| formula | space group | case | theory | remark | result |
|---|---|---|---|---|---|
| rhombohedral ordered W0.75Mo0.25 | R-3m | ε_biax = -1% in the (0001) plane | MACE-MPA-0 (machine-learned potential) | - | E_strained − E_unstrained 5.350 meV/atom; mean in-plane normal stress in the tension-positive convention -5.480 GPa |
| orthorhombic sodium hydroxide | - | initial structure: P21/m | SevenNet-l3i5+D3(BJ) (machine-learned potential) | - | relative energy vs. the Cmcm polymorph 0.00 meV/atom |
| trigonal Al3PAs2 | P3m1 | - | DFT-PBEsol | - | average electron effective mass 0.32 m0 |
| orthorhombic BaPbFeO3 | Imm2 | at a pressure of 2.5 GPa | DFT-PBEsol | doubtful | near-Fermi-level density of states (DOS, window half-width ≈ 0.2 eV) 0.303 states/eV per atom; spin polarization near EF -62.79 % |